Computed values

We ran PET-OMat-S (machine-learned potential) on NiCo2RuSi2 (P3m1, no. 156) and found that its second-order elastic constant C44 is 56.68 GPa, its polycrystalline Poisson's ratio ν (Hill average) is 0.396, its polycrystalline longitudinal sound velocity is 5.997 km s⁻¹, its S-wave velocity of the polycrystalline material is 2.487 km s⁻¹ and its Debye characteristic temperature from elastic data is 372.4 K.

We ran r²SCAN+SOC on Zn2CaCs2S4 (C2/m, no. 12) and found that its conduction-band effective mass is 0.32 m0.

When SiBr4 (I-43m) is calculated with rev-vdW-DF2, the hole effective mass (harmonic mean over directions) is 1.580 m0.

When Bi2FeNaO6 (R3, no. 146) is calculated with r²SCAN+rVV10, the max. atomic spin moment m_s is 4.080 μB.

When In5Ni2Zr (I4/mmm, no. 139) (ε_biax = +1.5% in the (001) plane) is calculated with DFT-PBEsol, the V/N is 18.6 Å³ per atom.

We ran PET-OMat-S (machine-learned potential) on Ru3CuZn4 (Cmcm) and found that its formation energy per atom is 0.06 eV/atom.

When Ni2Pt5Co2Mn (P2/m, no. 10) is calculated with optB86b-vdW, the electronic density of states near the Fermi level (within about 0.2 eV) is 1.076 states/eV per atom, the degree of spin polarisation around E_F is -39.12 % and the max. atomic spin moment m_s is 3.439 μB.

When Cu2NiAl2 (I4/mmm, no. 139) is calculated with vdW-DF, the electronic density of states near the Fermi level (within about 0.2 eV) is 0.295 states/eV per atom.